Calculated properties

DD-PBE0 predicts that interstitial H in non-crystalline InGaZnO4 (number of atoms: 168, sample index: 5, Fermi level: CBM, reference: ½H2) (remark: a learned potential made the glass; the activation energy is too high, to judge by measurements) has a combined formation (lowest) and long-range migration energy, E_f + Eb, in the +1 charge state of 0.75 eV.